First-principles data

Within PBE, the (110) surface of tetragonal Ti₂HfCN₂ (I4/mmm, #139) (4.4 Å film) is found to have a DOS near EF (about ±0.2 eV) of 0.459 states/eV per atom. Within r²SCAN, the point defect Hf_Zr in orthorhombic ordered Zr₀.₅Ti₀.₅Si (Pmc2₁, #26) (25% Hf) is found to have a DOS near EF (about ±0.4 eV) of 0.342 states/eV per atom. The neutral point defect Vac_W in orthorhombic WO₂ (Cmcm, #63) (24-atom cell) was studied in PBE, where its DOS near EF (about ±0.4 eV) equals 0.839 states/eV per atom. The (11-20) surface of trigonal TiW₂ (P-3m1, #164) (4.4 Å film) was studied in PBEsol, where its avg. NN distance rNN equals 2.545 Å, its slab thickness between the outermost nuclei equals 2.250 Å and its shortest interatomic contact equals 2.510 Å. The (0001) surface of hexagonal GeO₂ (11.3 Å film) was studied in PBE, where its EA equals 5.01 eV. InGaAl2O6 (Cm) was studied in MACE-MPA-0+D3(BJ) (machine-learned potential), where its Voigt–Reuss–Hill shear modulus equals 52.01 GPa, its E_Hill equals 139.7 GPa, its maximum zone-centre vibrational frequency of the computational cell equals 778.9 cm-1, its ΔH_mix relative to GaAlO₃ (Cm) and InAlO₃ (Cm) equals 57.48 meV atom⁻¹, its ν_VRH equals 0.343 and its longitudinal sound speed in the polycrystalline material equals 6.528 km s⁻¹. TiSiC2 (R3m) was studied in PBE, where its calculated electronic band gap equals 1.28 eV. The (010) surface of Al4As3Sb (Cm) (10.3 Å film) was studied in HSE06@PBE, where its calculated lowest direct bandgap equals 1.602 eV. Within PBE+D4, the (11-20) surface of MgHg2S2Se (P3m1) (4.3 Å film) is found to have an IP of 6.01 eV. The point defect Ga_Pb (site 1 of 2) in trigonal Pb₂CdI₆ (P3m1, #156) (1 in 8) was studied in rev-vdW-DF2 (remark: doubtful: the moment doesn't fit the electron count, so bands are partly filled on this k-mesh), where its calculated widest band gap in the vicinity of the Fermi level equals 1.159 eV and its calculated energy gap between occupied and unoccupied states equals 0.000 eV. Within PBEsol, triclinic MoWIr₂O₈ (P-1, #2) is found to have a ρ_calc of 9.941 g/cm³, an avg. NN distance rNN of 1.962 Å, a length of lattice vector a of 4.630 Å, a b lattice parameter of 5.563 Å, a length of lattice vector c of 5.578 Å and a W–neighbour distance averaged over the 6 closest atoms of 1.956 Å. Within PBE, the (100) surface of FeB-type TiSi (Pnma, #62) (6.5 Å film) (remark: doubtful) is found to have a DOS near EF (about ±0.2 eV) of 0.577 states/eV per atom.